Task: estimate the r2SCAN+rVV10 result for a 2D sheet of monoclinic HfSTe (P2/m, no. 10) (N = 4 layers) (remark: doubtful).
Answer: work function φ 5.1 eV

Task: estimate the DFT (PBEsol) result for the (110) surface of ZrTa2NbN4 (P4mm) (4.4 Å film).
Answer: work function φ 3.2 eV